crystal; symmetry; case; functional; remark; result
rock-salt ScN; Fm-3m; Re substituting for Sc, 12.5% Re; r2SCAN; doubtful: the cells may be in different spin or electronic states, so their differences needn't come from the stated change; near-Fermi-level density of states (DOS, window half-width ≈ 0.4 eV) 0.255 states/eV per atom
BiInNi2O6; No. 146; Sn dopant on a Bi site, sublattice concentration 1/4; HISS; -; "near-Fermi-level density of states (DOS, window half-width ≈ 0.4 eV) 0.071 states/eV per atom; degree of spin polarisation around E_F 100 %; M_tot per cell 15 Bohr magnetons; max. atomic spin moment m_s 1.765 Bohr magnetons"
Cu4Al; No. 198; Pb dopant on an Al site, doped with 12.5% lead; HSE06; -; near-Fermi-level density of states (DOS, window half-width ≈ 0.4 eV) 0.182 states/eV per atom
ScTaCr4; No. 216; -; r2SCAN; -; near-Fermi-level density of states (DOS, window half-width ≈ 0.4 eV) 0.596 states/eV per atom
CaYAgAl; No. 216; neutral Y-site vacancy, 32-site supercell; r2SCAN-L; -; near-Fermi-level density of states (DOS, window half-width ≈ 0.4 eV) 0.614 states/eV per atom
Mo3VS4Se4; No. 44; W dopant on a Mo site (next to 4 S and 2 Se), sublattice concentration 1/6; r2SCAN; -; near-Fermi-level density of states (DOS, window half-width ≈ 0.4 eV) 0.285 states/eV per atom
Ca5SbP2; No. 69; -; HSE06; -; near-Fermi-level density of states (DOS, window half-width ≈ 0.4 eV) 0.250 states/eV per atom
Ta3Nb5N8; No. 187; -; LDA; -; near-Fermi-level density of states (DOS, window half-width ≈ 0.4 eV) 0.208 states/eV per atom
LaCoNiAs2; No. 67; Si dopant on an As site (4-fold site), sublattice concentration 1/12; HSE12s; -; near-Fermi-level density of states (DOS, window half-width ≈ 0.4 eV) 0.363 states/eV per atom
Ta12GeSe23; No. 157; -; HSE06+D3(BJ); -; near-Fermi-level density of states (DOS, window half-width ≈ 0.4 eV) 0.543 states/eV per atom
ZrV7C4S4; No. 164; intermediate pair; LDA; -; near-Fermi-level density of states (DOS, window half-width ≈ 0.4 eV) 0.698 states/eV per atom
La2Ni3CuAs4; No. 115; Li dopant on a Cu site, sublattice concentration 1/4; r2SCAN+rVV10; -; near-Fermi-level density of states (DOS, window half-width ≈ 0.4 eV) 0.376 states/eV per atom
ZnAl; No. 129; neutral O interstitial defect, 32-site supercell; WC; doubtful; near-Fermi-level density of states (DOS, window half-width ≈ 0.4 eV) 0.323 states/eV per atom
Sc2Rh4Pt2B; I4/mmm; neutral Pt vacancy, 36-atom cell; HSE06; -; near-Fermi-level density of states (DOS, window half-width ≈ 0.4 eV) 0.521 states/eV per atom
D019 WIr3; -; -; HSE06; -; near-Fermi-level density of states (DOS, window half-width ≈ 0.4 eV) 0.440 states/eV per atom
Pt6Pd4Si5; No. 5; Co dopant on a Pt site (site 5 of 6), sublattice concentration 1/12; HSE06; -; near-Fermi-level density of states (DOS, window half-width ≈ 0.4 eV) 0.267 states/eV per atom